We ran ωB97X-D3(BJ) on gaseous Co(OAc)3 (name: tris(acetato)cobalt) and found that its Hirshfeld atomic charge of Co is 0.34 e and its Hirshfeld charge on each acetato ligand is -0.11 e.